First-principles data

Calculations on a sheet of BiOF with HSE06@PBE yield an ionisation energy of 7.94 eV.